Calculated properties

Ni2CoV3Si3 (space group P3m1, no. 156), neutral Si vacancy (Vac(Si)) (site 2 of 3), 36-site supercell by DFT (PBEsol) => density of states within about 0.4 eV of the Fermi level 0.884 states/eV per atom, spin polarisation near the Fermi level 0.66 %, net spin moment of the cell 0.770 μB, largest spin moment on one atom 0.267 μB
Zr3Te2Se (space group R32, no. 155) by r2SCAN meta-GGA => density 7.334 g/cm³, mean distance to the nearest neighbour 2.855 Å, lattice constant a 6.472 Å, lattice constant c 11.38 Å, mean distance from Te to its 6 nearest neighbours 2.890 Å, mean distance from Se to its 6 nearest neighbours 2.843 Å
Sn4AuNi (space group P4/mmm, no. 123) by BEEF-vdW (remark: doubtful: it includes the strain energy of another functional's geometry) => formation energy -0.1 eV/atom
CdV2Br6 (space group C2/m, no. 12) by r2SCAN+D3(BJ) => net magnetic moment 0.7 μB/atom
Sc2Ti2CBi2, (001) surface slab, ca. 15 Å thick, in the ordered crystal's own setting, outermost Sc sites occupied by La by BLYP => density of states within about 0.2 eV of the Fermi level 0.763 states/eV per atom
monoclinic zirconium dioxide (space group P2_1/c, no. 14), substitutional Cd impurity at the Zr site (CdZr), sublattice concentration 1/8 by r2SCAN meta-GGA => net spin moment of the cell 2 μB, largest spin moment on one atom 0.506 μB
Hf4S (space group P2/c, no. 13) by DFT (PBEsol) => formation energy -0.6 eV/atom
BiAg5Sc6 (space group Immm, no. 71) by DFT (PBEsol) (remark: doubtful: it relaxed to a cell whose proportions differ from the given one's by over 8%) => density of states within about 0.4 eV of the Fermi level 1.020 states/eV per atom
TaNb3Pd8 (space group Immm) by PET-OMAD-S (machine-learned potential) => formation energy -0.4 eV/atom
SnInI3 (space group C2/m, no. 12) by r2SCAN meta-GGA => volume 42 Å³/atom
Ag2Cu6Rh (space group Imm2, no. 44) by DFT (PBEsol) => formation energy 0.1 eV/atom
Au3Rb2CsSb2 (space group R-3m, no. 166) by HSE06 hybrid DFT => volume 35 Å³/atom